First-principles data

cubic Ge (Fd-3m), Cu interstitial at the (111) intrinsic stacking fault, q = +1, with respect to the lowest-energy site in the bulk; HSE06 on r2SCAN geometries (VASP) (remark: not checked against measurements); site energy ΔE for 6-fold Ge coordination, 0.0 Å from the central plane of the planar defect: -0.117 eV